{"compound": "Cs2RbVO3", "space_group": "P21/c, no. 14", "method": "PBE+U", "net spin moment [Bohr magnetons per atom]": 0.00}
{"compound": "BaCoNiAs2", "space_group": "I-4m2, no. 119", "method": "DFT (LDA)", "remark": "doubtful", "net spin moment [Bohr magnetons per atom]": 0.08}
{"compound": "LiErTa", "space_group": "P63/mmc, no. 194", "method": "DFT-PBE", "net spin moment [Bohr magnetons per atom]": 0.83}
{"compound": "Eu3STe2", "space_group": "P-3m1, no. 164", "method": "PBE+U", "net spin moment [Bohr magnetons per atom]": 3.50}
{"compound": "MnCd2ZnO4", "space_group": "P3m1", "system": "on the lattice of MgCd2ZnO4", "method": "DFT-PBEsol", "net spin moment [Bohr magnetons per atom]": 0.60}
{"compound": "NaCrTeS4", "space_group": "P2/m, no. 10", "system": "uniaxial [010] strain of -3%", "method": "DFT-PBE", "net spin moment [Bohr magnetons per atom]": 0.43}
{"compound": "Sb2FeGaO6", "space_group": "R3, no. 146", "system": "biaxially strained by -4.5% in the (0001) plane", "method": "PBEsol+U", "net spin moment [Bohr magnetons per atom]": 0.50}
{"compound": "Sr2ScReO6", "space_group": "Fm-3m, no. 225", "method": "DFT-r2SCAN", "remark": "doubtful", "net spin moment [Bohr magnetons per atom]": 0.20}
{"compound": "TaNi", "space_group": "Pm-3m, no. 221", "system": "cell parameters taken from TaRu", "method": "DFT-PBEsol", "net spin moment [Bohr magnetons per atom]": 0.00}
{"compound": "V4CN3", "space_group": "Cmmm, no. 65", "system": "cell parameters taken from Nb4CN3", "method": "LDA (VWN)", "net spin moment [Bohr magnetons per atom]": 0.00}
{"compound": "ZnCo3C", "space_group": "Pm-3m, no. 221", "method": "DFT (LDA)", "net spin moment [Bohr magnetons per atom]": 0.19}
{"compound": "FePb2TaSe6", "space_group": "Fm-3m", "method": "DFT-r2SCAN", "net spin moment [Bohr magnetons per atom]": 0.49}
{"compound": "MnZn4S5", "space_group": "P3m1, no. 156", "system": "+4.5% shear deformation between [0001] and [1-100]", "method": "DFT (LDA)", "net spin moment [Bohr magnetons per atom]": 0.50}
{"compound": "SrCaRu2O6", "space_group": "I-42m", "system": "+3% uniaxial strain along [110]", "method": "r²SCAN+D3(BJ)", "net spin moment [Bohr magnetons per atom]": 0.40}
{"compound": "MnPO3", "system": "sheet", "method": "WC", "remark": "not the ground state", "net spin moment [Bohr magnetons per atom]": 1.00}
{"compound": "GdRu2Fe2Ge2", "space_group": "Pnnm, no. 58", "method": "PBE+U", "net spin moment [Bohr magnetons per atom]": 0.53}
{"compound": "Sr5Mn2BiO10", "space_group": "I4/mmm, no. 139", "method": "PBE+U", "net spin moment [Bohr magnetons per atom]": 0.39}
{"compound": "Rb2VTe3O12", "space_group": "R-3m", "method": "DFT-r2SCAN", "net spin moment [Bohr magnetons per atom]": 0.06}
{"compound": "AuVO2", "space_group": "Ama2, no. 40", "method": "DFT-r2SCAN", "net spin moment [Bohr magnetons per atom]": 0.00}
{"compound": "VCuBr2F", "space_group": "P2/m", "method": "LAK", "net spin moment [Bohr magnetons per atom]": 0.60}
{"compound": "Rb2IrF6", "space_group": "P-3m1, no. 164", "method": "DFT-PBEsol", "net spin moment [Bohr magnetons per atom]": 0.11}
{"compound": "Hf2ZrVSe8", "space_group": "P-3m1, no. 164", "system": "biaxially strained by -2% in the (0001) plane", "method": "PBE+D3(BJ)", "net spin moment [Bohr magnetons per atom]": 0.09}
{"compound": "Pb2HfRuO6", "space_group": "C2/m, no. 12", "method": "DFT-PBEsol", "net spin moment [Bohr magnetons per atom]": 0.20}
{"compound": "FeF2", "space_group": "P42/mnm", "method": "DFT-PBEsol", "remark": "not the ground state", "net spin moment [Bohr magnetons per atom]": 1.33, "measured": "FeF2 (amorphous): saturation moment per atom = 1.3 μB (film, approximate; saturated at high field, below 21 K, magnetization)"}
{"compound": "CrPSe4", "system": "2D sheet, ε_biax = +2.4% in plane", "method": "DFT-PBEsol", "net spin moment [Bohr magnetons per atom]": 0.50}
{"compound": "MnAu", "space_group": "Pm-3m", "method": "vdW-DF", "net spin moment [Bohr magnetons per atom]": 0.00}
{"compound": "HfVO4", "space_group": "P-421m", "system": "+1% biaxial strain in the (001) plane", "method": "DFT-PBEsol", "net spin moment [Bohr magnetons per atom]": 0.17}
{"compound": "Ru3Co", "space_group": "Cmmm, no. 65", "method": "DFT (LDA)", "remark": "doubtful", "net spin moment [Bohr magnetons per atom]": 0.63}
{"compound": "CaCu5-type lanthanum pentanickel", "space_group": "P6/mmm, no. 191", "system": "under 8 GPa pressure", "method": "vdW-DF", "remark": "doubtful: the smearing may have much effect on the result", "net spin moment [Bohr magnetons per atom]": 0.13}
{"compound": "La2FeAlO6", "space_group": "R-3, no. 148", "method": "DFT-PBE", "net spin moment [Bohr magnetons per atom]": 0.50}
{"compound": "tetragonal iron telluride", "method": "rSCAN", "net spin moment [Bohr magnetons per atom]": 1.22}
{"compound": "PtCuNi", "space_group": "F-43m, no. 216", "method": "DFT-PBEsol", "net spin moment [Bohr magnetons per atom]": 0.31}